## Be3HgSe4 (P-43m)
HSE06 hybrid DFT results
alloy formation enthalpy from the F-43m parent compounds HgSe and BeSe: 95.35 meV atom⁻¹